Calculated properties

At the optB88-vdW//rev-vdW-DF2 level, cyclo[C(CH(CH2)2)CHCC(CH3)(O)CHCH]* → cyclo[C(CH(CH2)2)CCHC(CH3)(O)CCH]* + H* on Ru(10-15) (remark: the same calculation in rev-vdW-DF2 missed its lab check) shows a forward activation barrier from the adsorbed reactant of 0.85 eV. At the r2SCAN+rVV10//rev-vdW-DF2 level, the dissociation of adsorbed 1,3-cyclohexadiene into adsorbed cyclo[CH2CHCHCHCHCH] and adsorbed H on Mo(321) (chd: 1,3-cyclohexadiene) (remark: the same calculation in rev-vdW-DF2 missed its lab check) shows a forward activation barrier from the adsorbed reactant of 0.51 eV and an ETS − E(gas-phase reactant) of -2.84 eV. According to r2SCAN+rVV10//rev-vdW-DF2, the reaction RhCl(PF3)2* → Rh(PF3)2* + Cl* on Rh(111) precovered with 5.1 H per nm² (1.57 nm² cell) (remark: the same calculation in rev-vdW-DF2 missed its lab check on clean surfaces' barriers; it may split as it lands; the slab's lower magnetic state isn't used) has a forward activation barrier from the adsorbed reactant of 0.25 eV.